crystal  symmetry  case  method  remark  density of states within about 0.2 eV of the Fermi level [states/eV per atom]
In2AsSb  P4/nmm  (100) slab, 5.7 Å thick  r²SCAN  doubtful  0.410